Within ωB97X-D3(BJ), gaseous CoBr(CO)3⁺ (doublet, cation of: bromotricarbonylcobalt) (remark: a ground state's spin is unsure) is found to have a Hirshfeld spin population on each carbonyl ligand of -0.01. Within r2SCAN+rVV10, Fe on Se's site in free-standing monolayer 2H-WSe2 (remark: not checked against measurements) is found to have a formation energy when neutral (from bcc Fe and solid Se) of 4.06 eV. Within scalar-relativistic r2SCAN, a pair of neutral F and Zn atoms in vacuum (lowest electronic state found, spin-unrestricted) is found to have a net number of unpaired spins (0.15 Å apart) of 1, a net number of unpaired spins (0.2 Å apart) of 1, a net number of unpaired spins (0.25 Å apart) of 1, a net number of unpaired spins (0.3 Å apart) of 1, a net number of unpaired spins (0.35 Å apart) of 1 and a net number of unpaired spins (0.4 Å apart) of 1. An O atom (bonded to 1 In and 2 Ga; 2.98 Å from the defect) at an O vacancy holding one H (charge +1; as H on metal; the missing O was bonded to 2 In and 1 Ga; nearest metals Ga at 1.9 Å, In at 2.4 Å, In at 2.9 Å, Zn at 3.3 Å and Zn at 4.0 Å) in InGaZnO<sub>4</sub> in a low-density amorphous state at 4.75 g/cm³ was studied in r2SCAN (remark: such values missed their lab check; a learned potential made the glass), where its quadrupole coupling C_Q of ¹⁷O equals 4.81 MHz and its field-gradient asymmetry η equals 0.19.